Calculated properties

silicon carbide (space group P$\bar{6}$m2, #187), relaxed from P$\bar{6}$m2 by GFN1-xTB (tight binding) -> elastic constant C33 17.44 GPa, elastic constant C44 0.52 GPa, Poisson's ratio (Hill average) 0.308 [expt.: SiC (alpha, P63mc): Poisson's ratio = 0.14 (ceramic, 298 K, hot-pressed)]
Ba2SnZrO6 (space group P4/mmm) by AM05 -> elastic constant C33 291.7 GPa, elastic constant C44 88.88 GPa, Poisson's ratio (Hill average) 0.231, longitudinal speed of sound in a polycrystal 6.428 km/s, transverse speed of sound in a polycrystal 3.804 km/s, elastic Debye temperature 513.7 K
S1 Se1 Zr1 (space group P3m1, #156) by rev-vdW-DF2 -> elastic constant C33 39.98 GPa, elastic constant C44 11.53 GPa
Cl6 Cs2 In1 Li1 (space group P4/mmm, #123) by PBEsol -> elastic constant C33 22.46 GPa, elastic constant C44 10.84 GPa
Ag5CuSn6 (space group P-3m1) by PBEsol -> elastic constant C33 141.0 GPa, elastic constant C44 37.78 GPa
Se1 Te1 Zr1 (space group P3m1, #156) by r²SCAN+rVV10 -> elastic constant C33 36.27 GPa, elastic constant C44 11.70 GPa, Poisson's ratio (Hill average) 0.217
ordered Ga$_{0.5}$Al$_{0.5}$Sb (space group P$\bar{4}$m2, #115) by RPBE -> elastic constant C33 71.24 GPa, elastic constant C44 35.40 GPa
Ba1 Cd2 Sb2 (space group P$\bar{3}$m1, #164), keeping the BaCd$_{2}$As$_{2}$ lattice by r²SCAN -> elastic constant C33 108.0 GPa, elastic constant C44 4.72 GPa, Poisson's ratio (Hill average) 0.419